Calculated properties

Compound, Case, Theory, Shortest O-Ru bond length between adsorbate and surface [angstrom], Largest change in C–O bond distance upon adsorption [angstrom], Largest change in O–H bond distance upon adsorption [angstrom], Largest change in C–H bond distance upon adsorption [angstrom]
methanol on clean Ru(0001), 0.99 intact molecules per nm², r²SCAN+rVV10, 2.23, 0.022, 0.008, -0.006